First-principles data

Mg2Pt9Ag (P4/mmm), In_Mg defect, 1 out of 8
functional: r²SCAN+SOC
density of states within about 0.4 eV of the Fermi level: 0.744 states/eV per atom

RuRh2Co2Al5 (Cm), Ge substituting for Al (next to 6 Al, 3 Co, 4 Rh and 1 Ru), 1 in 15
functional: r2SCAN
density of states within about 0.4 eV of the Fermi level: 0.247 states/eV per atom

LaY5As6 (C2/m), neutral He interstitial, 36-atom cell
functional: r²SCAN+SOC
density of states within about 0.4 eV of the Fermi level: 0.073 states/eV per atom

Sr3CaHf4Sb8 (R-3m)
functional: PBEsol
density of states within about 0.4 eV of the Fermi level: 0.259 states/eV per atom
energy of mixing from CaHfSb2 and SrHfSb2 in the R-3m structure: 4.028 meV/atom

Ca6ZnGa (I4/mmm), neutral Ga-on-Zn antisite, 32-atom cell
functional: r2SCAN
density of states within about 0.4 eV of the Fermi level: 0.748 states/eV per atom

La2Pd2In (P4/mbm), neutral La vacancy, 30-atom cell
functional: HSE06
density of states within about 0.4 eV of the Fermi level: 0.534 states/eV per atom

A15 Mo3Si, Ni_Si defect, 1 out of 8
functional: PBEsol
density of states within about 0.4 eV of the Fermi level: 0.490 states/eV per atom

Ca3Mg2Ag (P4/mmm), In_Mg defect, 1 out of 8
functional: r2SCAN
density of states within about 0.4 eV of the Fermi level: 0.693 states/eV per atom

ZrTiN (Pmn21), O_N defect, 1 out of 8
functional: PBEsol
density of states within about 0.4 eV of the Fermi level: 0.539 states/eV per atom

Ru3PtAl4 (Pmmm)
functional: r²SCAN+SOC
density of states within about 0.4 eV of the Fermi level: 0.499 states/eV per atom

SrPt2CuGa (I-4m2)
functional: BEEF-vdW
density of states within about 0.4 eV of the Fermi level: 0.412 states/eV per atom

LaRu2Sb2 (Cmme), Pt_Ru defect (5-fold site), 1 out of 12
functional: vdW-DF-cx
density of states within about 0.4 eV of the Fermi level: 0.616 states/eV per atom

CuZnAs (Cmc21)
functional: MS1
density of states within about 0.4 eV of the Fermi level: 0.109 states/eV per atom

Mo (Im-3m), Sr_Mo defect, dopant: Sr, 6.25%
functional: HISS
density of states within about 0.4 eV of the Fermi level: 0.477 states/eV per atom

Y10In3Te3 (P-62m), neutral Va_In defect, 32 atoms/cell
functional: r²SCAN+D3(BJ)-ATM
density of states within about 0.4 eV of the Fermi level: 0.789 states/eV per atom

Magnéli phase Ti6O11
functional: AM05
density of states within about 0.4 eV of the Fermi level: 0.524 states/eV per atom
spin polarisation near the Fermi level: 19.91 %
largest spin moment on one atom: 0.419 μB